DFT results

formula & case & theory & remark & quadrupole coupling C_Q of ⁶⁷Zn [MHz] \\
\hline
InGaZnO$_{4}$ (amorphous, low density, 5.24 g/cm³) & Zn atom (bonded to 3 O at 1.86 to 1.88 Å), defect-free, melt-quenched sample 5 & r2SCAN with semicore states & such values missed their lab check; a learned potential made the glass & 58.4 \\